DFT results

- U₂Rh₂Sn (P4/mbm), under biaxial strain of +4.5% in the (001) plane, other dimensions fixed: r²SCAN net moment 0.87 μB/atom
- Co₃IrN (Pm3̄m): r²SCAN net moment 1.29 μB/atom